Simulation summary

formula	space group	expt.	theory	result
Ne	Fm-3m	Ne (solid, Fm-3m): electron mass = 0.5 m_e (from Wannier series of CH3I impurity, impurity exciton spectra)	MS-PBEl	CBM effective mass 0.78 m_e
Nb5Se4	I4/m	-	r²SCAN	formation energy -0.80 eV atom⁻¹